Calculated properties

Task: estimate the HSE result for an As dangling bond (backed by one As, one Ga and one In) with added OH near the interface of Al2O3 on As-terminated In0.5Ga0.5As(001) (0.9 Å into the In0.5Ga0.5As from interface 1, the upper As-terminated (001) face of In0.5Ga0.5As against Al2O3) (remark: one site in one model; the carrier is trapped on other atoms nearby; the site was built around H, so may be tight; a lower structure may be missing; the passivant also bonds to other atoms; a nearby site is lower; a lower state of another sort isn't counted; not checked against measurements).
Answer: binding energy with respect to a gas-phase OH radical, positive when bound, with charge q = 0 before and after 3.39 eV